Simulation summary

r2SCAN+rVV10 predicts that the band of the Si-O stretch of OH bonded to Si (mixed with the motion of the slab's own bonds; bend of OH bonded to Si; the lower in wavenumber of 2 such; 3 modes per cell) at the reacting site after the step O-H* + HfCl4 → O-HfCl3* + HCl on amorphous SiO<sub>2</sub> surface with 4.1 OH groups per nm² (computational cell 1.5 nm² in area) (remark: one small patch, and a learned potential made the glass; the product may have lower forms) has an avg. bond length (stretching bonds) of 1.606 Å, a bond-parallel Cartesian force constant k<sub>∥</sub> between the two bonded atoms of 30.2 eV/Å² and a fraction of the band's vibrational character from the assigned motion of 53 %.